Computed values

Q: What does r2SCAN give for a Ga atom (bonded to 5 O; 2.98 Å from the defect) at an O vacancy (charge +2; the missing O was bonded to 1 In and 2 Ga; nearest metals Ga at 2.1 Å, In at 2.2 Å, Ga at 2.4 Å, Zn at 3.0 Å and Ga at 3.0 Å) in a-InGaZnO4 cooled at a rate of 270 × 10¹² K/s (remark: such values missed their lab check; a learned potential made the glass; includes a lasting rearrangement of the glass)?
A: The ⁷¹Ga quadrupole coupling C_Q (eQV_zz/h) is 6.5 MHz and the asymmetry η_Q of the quadrupole coupling tensor is 0.83.